Calculated properties

r2SCAN predicts that Ni5Ga2Sb (I4/mmm) has a lattice parameter a of 3.741 Å and a length of lattice vector c of 14.04 Å.
PBEsol predicts that LaHfAu2Ga2 (P-6m2) has an E_f of -0.7 eV atom⁻¹.
r2SCAN gives CsRbSr2Cl6 (Cmmm) a VRH shear modulus G of 10.26 GPa, an E_VRH of 26.77 GPa, a Poisson's ratio from the Hill-averaged bulk and shear moduli of 0.304, a polycrystalline longitudinal sound velocity of 3.549 km/s, a speed of sound (shear waves, polycrystal) of 1.883 km/s and a Debye temperature from elastic constants of 191.9 K.
SevenNet-l3i5 (machine-learned potential) predicts that MnCoPd2Ni8 (P-1) has a mean atomic volume of 12 Å³ per atom.
vdW-DF-cx predicts that orthorhombic NiGe(010) surface (film 6.9 angstroms in thickness) has a calculated bandgap energy of 0.0 eV.
HSE06 gives a neutral oxygen self-interstitial in NiO2F (C2221) (32-atom simulation cell) a D(E) averaged from about 0.4 eV below to about 0.4 eV above EF of 0.032 states/eV per atom, a DOS spin polarization near EF of 100 %, a total spin moment per cell of 8 μ_B and a largest local magnetic moment (spin contribution) of 1.569 μ_B.
PBEsol gives PtAg5 (P-62m) a calculated bandgap energy of 0.0 eV.
PET-MAD-S 1.6 (machine-learned potential) gives Ti6CuTe2 (P-62m) a VRH shear modulus G of 60.96 GPa, an E_VRH of 156.8 GPa, a C11 of 201.9 GPa, a C12 of 86.91 GPa, a C13 of 84.28 GPa and a C33 of 187.8 GPa.
r²SCAN+rVV10 gives ordered In0.5GaAl0.5O3 (C2/c) (remark: doubtful) a reciprocal of the direction-averaged inverse hole effective mass of 2.175 m₀.
r2SCAN predicts that the (110) surface of Hf3Mn2Fe (P4/mmm) (8.8 Å film) has a work function Φ of 4.4 eV.
r2SCAN predicts that substitutional rhenium on the palladium site in L12 Pd3Sn (Pm-3m) (site fraction 1/24) has a lattice parameter a of 4.011 Å, a mean dopant–neighbour distance over the 12 closest atoms of 2.829 Å and an atomic volume change ΔΩ/Ω0 of 0.182 %.
HSE06 predicts that Ag2Cu5 (R-3m) has a D(E) averaged from about 0.2 eV below to about 0.2 eV above EF of 0.222 states/eV per atom.